With MS-B86bl, we obtain for a neutral Cs vacancy in Cs2PtCl4 (P4/mmm) (28-atom cell) a net spin moment of the cell of 1 μB and a largest spin moment on one atom of 0.164 μB.
Calculations on a (110)-oriented tetragonal Ag<sub>4</sub>Al surface (I4/m, No. 87) (4.5 Å film) with DFT (r2SCAN) yield a mean distance to the nearest neighbour of 2.702 Å, a distance between the film's outermost nuclei of 3.117 Å and a shortest distance between two atoms of 2.671 Å.
With hybrid DFT (HSE06), we obtain for the (010) surface of SrTaF7 (P21/m) (10.8 Å film) an electron affinity of 3.30 eV.
Calculations on Sn at the Pd position in trigonal Pd<sub>2</sub>In<sub>3</sub> (P-3m1, No. 164) (8.33% Sn) with r²SCAN+SOC yield a density of states within about 0.4 eV of the Fermi level of 0.239 states/eV per atom.
With SOGGA11, we obtain for Si substituting for Be in BeO (P42/mnm) (1 in 16) a substitution energy of 5.91 eV.
Calculations on Pt substituting for Cu in Mg2CuGaS4 (I-42m) (1 in 5) with hybrid DFT (HSE06) yield a computed gap between filled and empty levels of 1.605 eV, a net spin moment of the cell of 1 μB and a largest spin moment on one atom of 0.550 μB.
Calculations on LaYCu2O4 (P-3m1) with DFT (PBEsol) yield a bulk modulus of 117 GPa.
With DFT (LDA), we obtain for Cu2InSe2S (Cc) a density of states within about 0.4 eV of the Fermi level of 0.470 states/eV per atom.
With r²SCAN-L, we obtain for monoclinic Hg<sub>3</sub>Zn<sub>2</sub>Se<sub>2</sub>Te<sub>3</sub> (Cm, No. 8) a computed gap between filled and empty levels of 0.000 eV.
Calculations on Zr3Ti3Sn2Pb (P-62m) with PBEsol+DMFT yield a largest lasting moment of a d shell in the paramagnet of 0.186 μB, a largest instantaneous moment of a d shell of 1.678 μB and a mass enhancement of the quasiparticles of 1.165.
Calculations on a (110)-oriented orthorhombic CoNiSi surface (Pnma, No. 62) (8.8 Å film) with r²SCAN+rVV10 yield a computed band gap of 0.00 eV.
Calculations on a (100)-oriented monoclinic Co<sub>2</sub>Ge<sub>3</sub>O<sub>8</sub> surface (C2/m, No. 12) (14.3 Å film) with r²SCAN+rVV10 yield a net moment of 0.46 μB per atom.